Computed values

Calculations on CuAlTeS in P-4 with PET-MAD-S 1.6+D3(BJ) (machine-learned potential) yield an elastic modulus C44 of 39.81 GPa, a highest Γ-point phonon frequency of the simulation cell of 419.9 cm^-1, a VRH Poisson's ratio of 0.314, an aggregate compressional wave velocity V_P of 4.748 km/s, an aggregate shear-wave velocity V_S of 2.470 km/s and a θ_D from the mean sound velocity of 293.0 K.
Calculations on a neutral missing Fe atom (VFe) in LuFe2Si2 in I4/mmm (25-atom cell) with r²SCAN (remark: doubtful) yield an average nearest-neighbor outward relaxation at the defect site of -0.236 angstrom and a greatest distance moved by any host atom of 0.238 angstrom.
With r²SCAN+rVV10, we obtain for a neutral missing Cd atom (VCd) in CdZn3O4 in P2_1 (32-atom cell, from the pure elements) a formation energy of 4.80 eV.
With optB88-vdW, we obtain for Sr3VPO8 in R3m a m_h* (harmonic average over directions) of 2.342 m_e.
With GGA-PBEsol, we obtain for V2Co3NiSi6 in R3m a near-Fermi-level density of states (DOS, window half-width ≈ 0.4 eV) of 0.443 states/eV per atom.
With vdW-DF-cx, we obtain for a thin (10-10)-oriented layer of ScPtSn (about 8 Å thick, with Pd for the outermost Pt) an electron work function of 4.65 eV.
With MACE-MPA-0 (machine-learned potential), we obtain for RuIr2Co in I4/mmm a mean atomic volume of 13.5 A^3/atom.
Calculations on Pd substituting for Ir in B2 IrAl in Pm-3m (1 in 16) with GGA-PBEsol yield a ΔE_sub of 0.42 eV.
Calculations on the (100) facet of Ti2Pt2Pd in P4/mbm (14.6 Å film) with HSE06 yield an electron work function of 4.34 eV.
Calculations on a thin (001)-oriented layer of MgZrSn (about 8 Å thick (on the ordered crystal's own axes), with Ge for the outermost Sn) with GGA-PBEsol yield an average distance from each atom to its closest neighbor of 2.898 angstrom, a separation of the outermost nuclei along the surface normal of 5.016 angstrom and a distance from a substituted site to the nearest host atom in the film of 2.899 angstrom.
Calculations on the (001) facet of Ta2Rh2In in I4/mmm (8.4 Å film) with LDA (remark: doubtful: it includes the strain energy of another functional's geometry) yield a specific surface energy of 4.02 J/m².
With GGA-PBEsol, we obtain for the (010) surface of Y2ScAlN4 in C2/m (8.1 Å film) an IP of 3.09 eV.
Calculations on neutral interstitial H (H_i) in CsGaP in Immm (30-atom cell) with GGA-PBEsol yield a near-Fermi-level density of states (DOS, window half-width ≈ 0.4 eV) of 0.190 states/eV per atom.
With HSE06+D3(BJ), we obtain for HfZrS6 in Pm a m_h* (harmonic average over directions) of 0.642 m_e and an E_mix (ref. HfS3 and ZrS3, both P21/m) of 0.553 meV atom⁻¹.
Calculations on a neutral Tl-on-Bi antisite in ScTl2BiSe4 in P2/m (32-atom cell, from the pure elements) with HSE06 (remark: doubtful: it includes the strain energy of another functional's geometry) yield a formation energy of 0.91 eV.
Calculations on CsHgBiF6 in P312 with LDA yield a calculated largest gap near E_F of 3.630 eV and a calculated electronic gap between occupied and empty levels of 3.630 eV.